DFT results

## Nb3Al2C in P4132, r2SCAN structure
r²SCAN + spin-orbit coupling + Boltzmann transport with a constant mean free path results
remark: not checked against measurements
three-axis average of the transverse orbital MR at a field-mean free path product of 100 T nm: 4.2 %
three-axis average of the transverse orbital MR at a field-mean free path product of 1000 T nm: 150 %
orbital magnetoresistance with field parallel to current (average of three axes, B times mean free path = 100 T nm): 1.5 %
orbital magnetoresistance with field parallel to current (average of three axes, B times mean free path = 1000 T nm): 24 %

## SrPd2Bi2 in P21/m, r2SCAN structure, axes b < a < c
HSE06 + Boltzmann transport with a constant mean free path results
remark: not checked against measurements; without dispersion, so weakly bound layers or chains may lie too far apart
three-axis average of the transverse orbital MR at a field-mean free path product of 100 T nm: 3.7 %
three-axis average of the transverse orbital MR at a field-mean free path product of 1000 T nm: 73 %
orbital magnetoresistance with field parallel to current (average of three axes, B times mean free path = 100 T nm): 1.8 %
orbital magnetoresistance with field parallel to current (average of three axes, B times mean free path = 1000 T nm): 25 %